Calculated properties

Crystal; Space group; Case; Functional; Average nearest-neighbour interatomic distance [Å]; Slab thickness d between the centres of the outermost atoms [Å]; Minimum nearest-neighbour distance [Å]
Ti2Ni2In; P42/mnm; (100) facet, slab thickness = 6.8 Å; DFT (PBEsol); 2.457; 5.474; 2.361